According to LAK on r2SCAN geometries, an H atom (of a hydroxyl; nearest O at 1.016 and 1.51 Å; its O has Zn at 2.07 Å (which has 4 O), In at 2.22 Å (6 O), In at 2.35 Å (6 O)) at interstitial H (charge -1; as a hydroxyl; nearest metals Zn at 2.2 Å, Zn at 2.4 Å, In at 2.5 Å, Zn at 2.7 Å and In at 2.7 Å) in amorphous In-Ga-Zn oxide (In:Ga:Zn = 5:1:6) (remark: such values missed their lab check, which had only other elements; a learned potential made the glass; it may ionize in a larger cell; metals trap two of the electrons, and in HSE06 such forms are almost never as stable as charge +1) has a ²H C_Q of 0.150 MHz and an asymmetry parameter η of the electric field gradient tensor of 0.08.
According to HSE06 on r2SCAN geometries, an H atom (neighbours Ga at 1.67 Å (which has 3 O), Ga at 1.68 Å (3 O); nearest O at 2.65 and 2.77 Å) at an O vacancy holding two H (charge 0; as two H on metals; the missing O was bonded to 2 Ga and 1 Zn; nearest metals Ga at 1.8 Å, Ga at 1.9 Å, Zn at 2.5 Å, Ga at 2.6 Å and Zn at 3.2 Å) in amorphous multicomponent oxide with In, Ga and Zn cations in a mole ratio of 1:3:6 (remark: such values missed their lab check, which had only other elements; a learned potential made the glass) has a ²H C_Q of 0.088 MHz and an asymmetry parameter η of the electric field gradient tensor of 0.25.
At the DFT (r2SCAN) level, an H atom (of a hydroxyl; nearest O at 0.994 and 1.66 Å; its O has Zn at 1.99 Å (which has 5 O), Zn at 2.03 Å (4 O), In at 2.57 Å (4 O)) at interstitial H (charge -1; as a hydroxyl; nearest metals Zn at 2.4 Å, Zn at 2.4 Å, Zn at 2.7 Å, Zn at 2.7 Å and Zn at 3.0 Å) in amorphous indium-zinc oxide (1:5 In:Zn) (remark: such values missed their lab check, which had only other elements; a learned potential made the glass; it may ionize in a larger cell; metals trap two of the electrons, and in HSE06 such forms are almost never as stable as charge +1; includes a lasting rearrangement of the glass) shows a ²H C_Q of 0.207 MHz and an asymmetry parameter η of the electric field gradient tensor of 0.07.
At the LAK on r2SCAN geometries level, an H atom (neighbours Ga at 1.57 Å (which has 3 O); nearest O at 2.40 and 2.73 Å) at an O vacancy with one H 3.1 Å away (charge -1; as H on metal; the missing O was bonded to 3 Ga; the metals nearest to the vacant site are Ga at 1.6 Å, Ga at 2.3 Å, Ga at 2.6 Å, Ga at 3.0 Å and Zn at 3.2 Å) in amorphous multicomponent oxide with In, Ga and Zn cations in a mole ratio of 1:4:1 (remark: such values missed their lab check, which had only other elements; a learned potential made the glass; it may ionize in a larger cell; metals trap two of the electrons, and in HSE06 such forms are almost never as stable as charge +1; includes a lasting rearrangement of the glass) shows a ²H C_Q of 0.082 MHz and an asymmetry parameter η of the electric field gradient tensor of 0.18.
According to LAK on r2SCAN geometries, an H atom (of a hydroxyl; nearest O at 0.995 and 1.67 Å; its O has In at 2.17 Å (which has 5 O), In at 2.33 Å (6 O), In at 2.43 Å (5 O)) at interstitial H (charge -1; as a hydroxyl; nearest metals In at 2.5 Å, In at 2.6 Å, In at 2.8 Å, In at 2.8 Å and In at 3.0 Å) in amorphous In2O3 (remark: such values missed their lab check, which had only other elements; a learned potential made the glass; it may ionize in a larger cell; metals trap two of the electrons, and in HSE06 such forms are almost never as stable as charge +1; includes a lasting rearrangement of the glass) has a ²H C_Q of 0.202 MHz and an asymmetry parameter η of the electric field gradient tensor of 0.03.
At the DFT (r2SCAN) level, an H atom (neighbours Ga at 1.65 Å (which has 4 O), Ga at 2.10 Å (4 O); nearest O at 2.48 and 2.55 Å) at an O vacancy holding one H (charge +1; as H on metal; the missing O was bonded to 3 Ga; nearest metals Ga at 1.9 Å, Ga at 2.1 Å, Ga at 2.1 Å, Ga at 3.0 Å and Ga at 3.2 Å) in amorphous Ga2O3 (remark: such values missed their lab check, which had only other elements; a learned potential made the glass) shows a ²H C_Q of 0.056 MHz and an asymmetry parameter η of the electric field gradient tensor of 0.34.
According to LAK on r2SCAN geometries, an H atom (neighbours Ga at 1.55 Å (which has 3 O), Ga at 2.13 Å (4 O); nearest O at 2.48 and 2.81 Å) at an O vacancy holding one H (charge +1; as H on metal; the missing O was bonded to 3 Ga; nearest metals Ga at 1.8 Å, Ga at 2.3 Å, Ga at 3.1 Å, Zn at 3.1 Å and Ga at 3.5 Å) in amorphous gallium-zinc oxide (5:1 Ga:Zn) (remark: such values missed their lab check, which had only other elements; a learned potential made the glass) has a ²H C_Q of 0.081 MHz and an asymmetry parameter η of the electric field gradient tensor of 0.21.
At the HSE06 on r2SCAN geometries level, an H atom (neighbours Ga at 1.54 Å (which has 3 O); nearest O at 2.37 and 2.38 Å) at an O vacancy with one H 3.4 Å away (charge -1; as H on metal; the missing O was bonded to 2 In, 1 Ga and 1 Zn; the metals nearest to the vacant site are In at 1.9 Å, In at 1.9 Å, In at 2.5 Å, Zn at 2.5 Å and Ga at 3.3 Å) in amorphous multicomponent oxide with In, Ga and Zn cations in a mole ratio of 3:1:1 (remark: such values missed their lab check, which had only other elements; a learned potential made the glass; metals trap two of the electrons, and in HSE06 such forms are almost never as stable as charge +1) shows a ²H C_Q of 0.080 MHz and an asymmetry parameter η of the electric field gradient tensor of 0.10.
According to DFT (r2SCAN), an H atom (of a hydroxyl; nearest O at 0.979 and 1.90 Å; its O has Zn at 1.96 Å (which has 4 O), In at 2.18 Å (6 O)) at interstitial H (charge +1; as a hydroxyl; nearest metals Zn at 2.4 Å, Zn at 2.5 Å, In at 2.6 Å, Zn at 2.6 Å and Zn at 3.0 Å) in amorphous In-Zn oxide (In:Zn = 2:1) (remark: such values missed their lab check, which had only other elements; a learned potential made the glass) has a ²H C_Q of 0.251 MHz and an asymmetry parameter η of the electric field gradient tensor of 0.04.
At the HSE06 on r2SCAN geometries level, an H atom (neighbours In at 1.76 Å (which has 5 O), In at 1.94 Å (4 O), In at 2.14 Å (6 O); nearest O at 2.22 and 2.47 Å) at interstitial H (charge -1; as H on metal; nearest metals In at 1.8 Å, In at 1.9 Å, In at 2.1 Å, Zn at 3.1 Å and In at 3.4 Å) in amorphous indium-zinc oxide (5:1 In:Zn) (remark: such values missed their lab check, which had only other elements; a learned potential made the glass; the structure isn't a minimum in HSE06; usually not the lowest form at this charge) shows a ²H C_Q of 0.069 MHz and an asymmetry parameter η of the electric field gradient tensor of 0.56.
At the HSE06 on r2SCAN geometries level, an H atom (neighbours Zn at 1.69 Å (which has 3 O), Zn at 2.02 Å (4 O); nearest O at 2.61 and 2.69 Å) at interstitial H (charge -1; as H on metal; nearest metals Zn at 1.7 Å, Zn at 2.0 Å, Zn at 2.4 Å, Zn at 2.5 Å and Zn at 2.9 Å) in amorphous gallium-zinc oxide (1:5 Ga:Zn) (remark: such values missed their lab check, which had only other elements; a learned potential made the glass; usually not the lowest form at this charge) shows a ²H C_Q of 0.041 MHz and an asymmetry parameter η of the electric field gradient tensor of 0.11.